First-principles data

Hf2TiP2O [No. 139] by SevenNet-0 (machine-learned potential) → lowest optical phonon frequency at Γ (imaginary shown as negative) 57.08 cm^-1
TiO2-II, uniaxial [001] strain of -0.5% by GFN1-xTB (tight binding) → lowest optical phonon frequency at Γ (imaginary shown as negative) 140.2 cm^-1
VNiSi [F-43m] by SevenNet-0 (machine-learned potential) → enthalpy of formation -0.34 eV atom⁻¹
ordered Si0.5Sn0.5 [No. 186] by rSCAN (remark: doubtful: it includes the strain energy of another functional's geometry) → relative energy vs. the Pmma polymorph -6.30 meV/atom
magnetite (Fe3O4) [No. 227], biaxial ε∥ = +1.6%, (001) plane by DFT-PBE (remark: doubtful: the average over energy may be far from the value at the Fermi level itself, and can even change the other way) → spin polarization near the Fermi level -70.40 %
tin tungsten oxide SnWO5 [No. 107] by DFT-HSE06 → theoretical direct band gap 3.852 eV
Ti8Mo4CN3 [No. 164] by r²SCAN+D3(BJ)-ATM+SOC (remark: doubtful: it includes the strain energy of another functional's geometry) → enthalpy of formation -0.83 eV atom⁻¹
AlTaO4 [C2/m], +1.5% biaxial strain in the (001) plane by HSE06@PBE → theoretical direct band gap 6.220 eV
barium lead tungsten oxide Ba2PbWO6 [No. 87] by DFT-r2SCAN (remark: doubtful: it includes the strain energy of another functional's geometry) → enthalpy of formation -2.53 eV atom⁻¹
ZrGa12 [Fm-3m] by AM05 → DOS within ~0.4 eV of EF 0.386 states/eV per atom
lanthanum platinum silicide LaPt2Si [No. 166] by PET-OMat-S (machine-learned potential) → shear modulus (VRH average) 31.50 GPa, isotropic Young's modulus in the Voigt–Reuss–Hill (VRH) scheme 86.75 GPa, elastic modulus C11 188.1 GPa, elastic modulus C12 108.8 GPa, elastic modulus C13 81.60 GPa, elastic modulus C33 152.9 GPa
Hf2ZrS6 [C2/m], -4.5% biaxial strain in the (001) plane by DFT (LDA) → theoretical direct band gap 0.378 eV
NbZrCN [No. 123], uniaxial [100] strain of -1% by DFT (LDA) → volume per atom 11.2 Å^3/atom
In2AlAsSb2 [Imm2], -4.5% biaxial strain in the (001) plane by SevenNet-0 (machine-learned potential) → volume per atom 30.5 Å^3/atom
Ga2PAs [Ima2] by DFT (LDA) → energy per atom referenced to the R3m atomic arrangement -0.842 meV/atom
Sn3S4Se2 [No. 8] by mBJ (remark: doubtful) → hole effective mass (harmonic mean over directions) 0.876 m₀